Task: estimate the r²SCAN result for Al3TaTi4 (space group P4/mmm, No. 123).
Answer: density of states at the Fermi level with spin-orbit coupling 0.70 per eV per atom and cohesive energy with SOC 4.95 eV per atom

Q: What does r2SCAN+rVV10 give for La4AuPS2 (space group P2/m)?
A: The density of states at the Fermi level with spin-orbit coupling is 0.67 per eV per atom.

Q: What does r²SCAN give for TiVSn (space group I4/mmm)?
A: The density of states at the Fermi level with spin-orbit coupling is 0.50 per eV per atom.

Task: estimate the r²SCAN result for SnGa3Pd4La2 (space group P-4m2, No. 115).
Answer: density of states at the Fermi level with spin-orbit coupling 0.57 per eV per atom